r2SCAN+U run on orthorhombic BaTi₂O₅ (Pnma) finished: weight fraction released as O₂ in the first step = 2.0 %
r2SCAN run on monoclinic Nd₂MnGaO₆ (P2₁/c) finished: weight fraction released as O₂ in the first step = 4.7 %
r2SCAN+U run on monoclinic Li₂NiSnO₄ (P2/m) finished: weight fraction released as O₂ in the first step = 6.3 %
r2SCAN+U run on triclinic Pb₅Ti₅O₁₄ (P1) finished: weight fraction released as O₂ in the first step = 2.5 %